Calculated properties

Task: estimate the HSE06 result for BaAu2Si (I41/amd).
Answer: calculated VBM–CBM gap 0.00 eV

Q: What does PET-OMAD-S (machine-learned potential) give for Si on the Ga site in Y3GaO (Cmcm) (1-in-6 replacement)?
A: The ΔE_sub is -0.39 eV.

Q: What does HSE06 give for Ca2LaCu4Ga2 (C2/m)?
A: The density of electronic states g(E) within roughly 0.2 eV on either side of the Fermi level is 0.440 states/eV per atom.

Q: What does HSE06 give for Y2IrSi2(010) surface (C2/m) (6.3 Å thick film) (remark: doubtful: it includes the strain energy of another functional's geometry)?
A: The surface energy γ is 1.85 J/m^2.

Q: What does HSE06 give for Ti on the Sb site in Na2ScSbTe4 (P2/m) (1-in-4 replacement)?
A: The total spin moment m_s of the cell is 1 Bohr magnetons and the maximum atom-resolved spin moment is 0.991 Bohr magnetons.

Task: estimate the r2SCAN+D3(BJ) result for Ba5Mg(110) surface (P4/mmm) (12.3 Å thick film).
Answer: density of electronic states g(E) within roughly 0.2 eV on either side of the Fermi level 1.486 states/eV per atom

Task: estimate the HSE12s result for the (110) surface of SnSi2Ge3 (Cmc21) (7.9 Å film, hydrogen-capped) (remark: doubtful: this k-mesh is coarse for a metal).
Answer: ionization potential 5.06 eV

Task: estimate the r2SCAN result for the (11-20) surface of CaLaPd4Ga2 (P-6m2) (4.4 Å film).
Answer: vacuum work function 3.34 eV

Q: What does r2SCAN give for the (100) surface plane of K3VO4 (potassium orthovanadate) (I-42m) (11.1 Å thick film)?
A: The electron affinity (EA) is 1.00 eV.

Task: estimate the PBEsol result for a film with its surfaces parallel to the (001) planes of NiFe2Se4 (thickness ≈ 10 Å, Te substituted for the outermost Se).
Answer: net magnetic moment μ 0.52 Bohr magnetons per atom

Q: What does HSE06 give for a neutral Cu vacancy in TaRhCuGa (F-43m) (32-atom cell, from the pure elements) (remark: doubtful: it includes the strain energy of another functional's geometry)?
A: The defect formation enthalpy ΔH_f is 0.25 eV.

Q: What does SevenNet-0 (machine-learned potential) give for Zr3Te (P4/mmm)?
A: The heat of formation is -0.47 eV/atom.

Task: estimate the CAM-B3LYP result for CsBr2 (C2/m).
Answer: G_H 2.17 GPa, VRH Young's modulus 5.94 GPa, Poisson's ratio (Voigt–Reuss–Hill average) 0.371, isotropic aggregate V_P 1.798 km s⁻¹, S-wave velocity of the polycrystalline material 0.815 km s⁻¹ and Debye temperature Θ_D from the average sound velocity 74.43 K

Task: estimate the vdW-DF2 result for Ga3B2P3Sb2(11-20) surface (R3m) (5.6 Å thick film).
Answer: ionization potential 5.18 eV

Task: estimate the r2SCAN+rVV10 result for CdHg2Zn2Se5 (Imm2).
Answer: heat of formation -0.55 eV/atom

Task: estimate the PET-OMat-S (machine-learned potential) result for Sr on the Rb site in Rb2AcOsO6 (Fm-3m) (1-in-8 replacement).
Answer: ΔE_sub -2.27 eV

Task: estimate the r2SCAN result for W on the Sc site (site 1 of 3) in Sc7P3 (P63mc) (1-in-28 replacement).
Answer: a 8.919 Å, lattice parameter c 5.650 Å, doped-site bond distance d_avg, averaged over the 3 nearest neighbours 2.620 Å and volumetric strain based on volume per atom -1.670 %

Q: What does MVS give for Zr2Ti3NbN6 (Pm)?
A: The density of electronic states g(E) within roughly 0.4 eV on either side of the Fermi level is 0.382 states/eV per atom.

Task: estimate the MEAM (force field) result for CoPd (R-3m).
Answer: atomic volume 13.0 A^3/atom

Task: estimate the vdW-DF3-opt1 result for V3AsN(110) surface (Cmcm) (11.7 Å thick film) (remark: doubtful: it includes the strain energy of another functional's geometry).
Answer: surface energy γ 2.14 J/m^2

Q: What does r2SCAN give for a neutral vacant O site (2-fold site) in RbNaTa2O6 (P4/mmm) (30-site supercell, all Δμ = 0 relative to the elemental phases)?
A: The defect formation enthalpy ΔH_f is 6.35 eV.

Q: What does r2SCAN give for CoAl (cobalt aluminide) (P213)?
A: The a is 4.548 Å, the mass per unit volume is 6.065 g/cm³, the mean nearest-neighbour distance is 2.356 Å and the avg. distance from Al to its 13 NNs is 2.612 Å.
In experiments on CoAl (Pm-3m), the density is 6.04 g/cm³ (given as specific gravity).

Q: What does HSE06+D3 give for a sheet of SiSSe (P21/c) (3 layers)?
A: The mean nearest-neighbour distance is 2.174 Å.

Q: What does r2SCAN give for Fe3Sn (P63/mmc)?
A: The density of electronic states g(E) within roughly 0.2 eV on either side of the Fermi level is 0.545 states/eV per atom, the spin polarisation in the vicinity of the Fermi level is -28.52 % and the maximum atom-resolved spin moment is 2.609 Bohr magnetons.
Experiment gives it an ordered moment of 2.27 μB (D0_19, for Fe, 77 K).